Calculated properties

a Si dangling bond (backed by two C and one N) near the interface of nitrided SiO2 on 4H-SiC(11-20) (0.6 Å into the 4H-SiC from interface 2, total charge 0, reaction: Si-H → bare Si + H in a nearby bond) was studied in hybrid DFT (HSE06) (remark: one path at one site in one model; the bonds that change differ from those named; this method missed its lab check), where its forward barrier equals 3.20 eV, its reverse barrier equals 0.50 eV and its reaction energy (final less initial state) equals 2.70 eV.
Within HISS, a Si dangling bond (backed by two Si and one O) near the interface of SiO2 on Si(001) (1.2 Å into the Si from interface 1, total charge 0, reaction: Si-H → H in one of that atom's back bonds) (remark: one path at one site in one model; the same calculation in HSE06 missed its lab check) is found to have a forward barrier of 2.29 eV, a reverse barrier of 0.17 eV and a reaction energy (final less initial state) of 2.12 eV.